First-principles data

With r²SCAN+rVV10, we obtain for CsNaTiTe3 (C2/c) a distance to the convex hull of 20 meV/atom, a cohesive energy of 3.43 eV/atom, a ρ_calc of 4.43 g/cm3 and a formation enthalpy with spin-orbit coupling of -1.035 eV/atom. With r²SCAN+rVV10, we obtain for C11H10F2O2 (P-1) a distance to the convex hull of 220 meV/atom, a cohesive energy of 5.00 eV/atom and a ρ_calc of 1.52 g/cm3.